* B4C [Cm]: r2SCAN0 (remark: in the model cell's axes, which needn't be the real crystal's) elastic tensor component C11 544 GPa, elastic tensor component C12 100 GPa, elastic tensor component C13 94.6 GPa, elastic tensor component C33 603 GPa, elastic tensor component C44 226 GPa, elastic tensor component C66 208 GPa
* KCN [Pmmn]: PBE0 (remark: in the model cell's axes, which needn't be the real crystal's) elastic tensor component C11 26.2 GPa, elastic tensor component C12 4.4 GPa, elastic tensor component C13 17.0 GPa, elastic tensor component C33 37.4 GPa, elastic tensor component C44 2.2 GPa, elastic tensor component C66 4.9 GPa